Q: What does r2SCAN give for a Ga atom (bonded to 4 O; 3.52 Å from the defect) at an O vacancy (charge +2; the missing O was bonded to 2 In and 2 Zn; nearest metals Zn at 2.2 Å, Zn at 2.4 Å, In at 2.5 Å, In at 2.7 Å and Ga at 2.9 Å) in amorphous InGaZnO_x (In/Ga/Zn molar ratio 2/1/1) (remark: not checked against measurements; a learned potential made the glass; includes a lasting rearrangement of the glass; without the cell's charged background, about 0.2 eV higher per unit of positive charge; with the core hole its sign may differ)?
A: The initial-state Ga 1s core-level binding energy shift relative to the Ga average in the defect-free film is 0.00 eV and the initial-state Ga 1s core-level shift (CLS) from the same atom's binding energy in the pristine structure is 0.20 eV.

Task: estimate the PBEsol result for N migration along the Ti-terminated Rh(111)/TiN(111) coincidence interface (coincidence-site match of 16:13 surface cells, θ = 13.9°, TiN strain -0.4%, -0.4%) (remark: the same calculation in r2SCAN missed its lab check; an idealized interface).
Answer: energy of substitutional N relative to the lowest-energy N configuration there 1.39 eV and interstitial N energy relative to the most stable N site there 0.00 eV

Q: What does ωB97M-V/SMD//B3LYP-D4 with 12 explicit outer waters and a learned potential's vibrations give for the aqueous conversion of [VO(C2HO4)(OH)(H2O)2]⁺ (octahedral, singlet, ligand bound by 2 carboxyl O, protonated at carboxyl O) to [VO2(C2H2O4)(H2O)3]⁺ (octahedral, singlet, ligand bound by 1 carboxyl O, protonated at carboxyl O ×2) (balanced by liquid water; ligand, in any protonation state: oxalate) (remark: not checked against measurements; unsure by about 10 kJ/mol; a species often fell apart among outer waters)?
A: The standard Gibbs energy difference (products − reactants) at 25 °C is 1.0 kJ mol⁻¹.

Task: estimate the LC-ωPBE-D3(BJ)/SMD//B3LYP-D4 result for In–O bond cleavage in In(OH)F(H2O)-OIn(OH)2(H2O) (a cluster model of In2O3) by HF in aqueous solution (microsolvated by 3 extra waters, 1 mol/L etchant, metal binds the entering ligand first) (remark: this method missed its lab check; the change with temperature is unreliable; the metal has fewer neighbors than in many solids, so may react far more easily than its film; the metal may hold too few waters; ωB97M-V's barriers on metals are below measured ones; forms with a further bridge, which can be much lower, were left out).
Answer: log10 of the Eyring rate constant per bond (s⁻¹) at 80 °C and 1 M etchant 6.5

Task: estimate the r²SCAN + SOC result for C14 Os2Zr (r2SCAN lattice parameters and atomic positions).
Answer: ⟨vF⟩ 2.36 ×10⁵ m/s

Task: estimate the LAK on r²SCAN geometries result for a Zn atom (bonded to 5 O; to 4 O without the defect; 3.45 Å from the defect) at an O vacancy holding one H (charge -1; as H on metal; the missing O was bonded to 3 In and 1 Zn; nearest metals In at 1.7 Å, In at 2.3 Å, In at 2.5 Å, In at 2.5 Å and Zn at 3.5 Å) in a-InZnO (In:Zn = 1:1) (remark: such values missed their lab check; a learned potential made the glass; it may ionize in a larger cell; metals trap two of the electrons, and in HSE06 such forms are almost never as stable as charge +1).
Answer: zinc-67 quadrupolar coupling C_Q -8.7 MHz

Task: estimate the r²SCAN+rVV10//rev-vdW-DF2 result for the surface step N2H4* + O* → NH2NH* + OH* on an Mo(110) slab carrying 10.7 preadsorbed O atoms per nm² (slab area 1.12 × 10⁻¹⁴ cm² per cell) (remark: the same calculation in rev-vdW-DF2 missed its lab check on clean surfaces' barriers; the layer has a lower arrangement that the search missed; the layer rearranges into a higher form than its reference, and a lower one may exist).
Answer: energy barrier measured from the isolated adsorbed reactants 1.33 eV, reverse reaction barrier with respect to separately adsorbed products 1.63 eV and TS energy shift, covered minus clean surface, gas-referenced 0.84 eV

Q: What does LC-ωPBE-D3(BJ)/SMD//B3LYP-D4 give for the aqueous cleavage of the Si-O bond of Si(OH)2F-OSiH3 (a cluster model of SiO2) by water (helped by NH4⁺) (3 extra explicit H2O, [etchant] = 1 M, associative pathway) (remark: this method missed its lab check)?
A: The reactant-complex free energy at 25 °C, referenced to the free reactants is 17.2 kJ mol⁻¹, the G(TS1) − G(separated reactants) for Si–O formation at 25 °C is 51.8 kJ mol⁻¹, the relative free energy ΔG of the adduct IM1 at 25 °C (separated reactants taken as zero) is 41.7 kJ mol⁻¹, the ΔG(separated reactants → adduct Int2) at 25 °C is 54.4 kJ mol⁻¹, the Gibbs free energy change for forming the third intermediate (adduct) from the isolated reactants at 25 °C is 52.3 kJ mol⁻¹ and the ΔG‡ of TS4 (Si–O bond scission) measured from the separated reactants at 25 °C is 59.8 kJ mol⁻¹.

Task: estimate the HSE06-D3(BJ)//r²SCAN+rVV10 result for MoCl5 adsorbed on a full inhibitor layer of 1,3-diisopropylimidazol-2-ylidene (bound by IiPr + H* → C9H17N2*; 0.7 per nm²) on amorphous SiO2 film surface with an areal OH density of 4.1/nm² (1.45 nm² of surface per supercell) (remark: not checked against measurements; includes a rearrangement of the surface; one patch of a glass that a learned potential made; the slab has a lower form).
Answer: adsorption energy for molecular (undissociated) adsorption, negative if favorable -2.32 eV

Q: What does r²SCAN-D4//ωB97X-D3(BJ) give for the dissociative (e,2e) ionization of gas-phase In(AsH3) to In⁺ and neutral AsH3 (remark: not checked against measurements)?
A: The thermochemical threshold Eth(0 K) is 6.03 eV.

Task: estimate the r²SCAN+rVV10 result for titanium-doped wurtzite ZnO (2.08% of the cation sites) with 2.08% compensating cation vacancies (unstressed, one Zn46TiO48 SQS, uniform polarity inversion across the flat-layer hexagonal state).
Answer: mean anion shift relative to the cation sublattice 1.249 Å and anion effective charge Z_eff averaged over its displacement -1.99 e

Task: estimate the HISS result for oxygen vacancy with incorporated hydrogen near the interface between amorphous Al2O3 and the amorphous InGaZn4O7 beneath it (at a depth of 0.1 Å in amorphous Al2O3 from interface 1) (remark: one site in one model; a metastable level in HSE06; the glass itself may hold the carrier; the passivant doesn't stay bonded at the defect; includes a wider rearrangement of the stack; its depth differs with its charge; the same calculation in HSE06 missed its lab check).
Answer: (+2/+1) charge transition level above the a-InGaZn4O7 VBM 0.79 eV

Task: estimate the CCSD(T)//ωB97X-D3(BJ) result for the gas-phase dissociative electron attachment e⁻ + GeMe3(vinyl) → GeMe3 + C2H3⁻ (remark: not checked against measurements).
Answer: thermochemical threshold Eth(0 K) 3.18 eV

Task: estimate the r2SCAN result for carbon substituting for oxygen complexed with nitrogen substituting for oxygen in hafnium zirconium oxide HfZrO4 (Pc) (polar orthorhombic phase, Hf and Zr in alternate (001) planes, charge +1, at a 4-fold site of O, C1 symmetry, atom: the defect's N, with 1 C, 2 Zr, 2 Hf and 1 O as neighbours).
Answer: Einstein wavenumber ν̃_E in the stiffest direction with the remaining atoms held fixed 971 cm⁻¹, single-atom vibrational frequency along the axis of intermediate stiffness with all other atoms frozen 602 cm⁻¹ and lowest principal Einstein frequency of the atom with the rest of the lattice held fixed 351 cm⁻¹

Task: estimate the r2SCAN result for O-deficient, Ga-doped monoclinic Hf0.5Zr0.5O2 (P21/c), 12.5% of cation sites holding Ga and 3.12% of O sites empty for charge neutrality (no applied stress, one SQS realization with cell contents Hf14Zr14Ga4O62) (remark: not checked against measurements).
Answer: one third of the trace of the optical dielectric tensor 4.57

Task: estimate the r2SCAN result for an O atom (bonded to 1 In and 2 Ga; 3.24 Å from the defect) at an O vacancy (charge 0; the missing O was bonded to 1 In and 1 Ga; nearest metals In at 1.6 Å, Ga at 1.6 Å, In at 3.2 Å, Zn at 3.6 Å and Ga at 3.8 Å) in reduced-density amorphous InGaZnO4 (ρ = 4.75 g cm⁻³) (remark: such values missed their lab check; a learned potential made the glass).
Answer: ¹⁷O quadrupole coupling constant (C_Q) 5.32 MHz and electric field gradient asymmetry parameter 0.20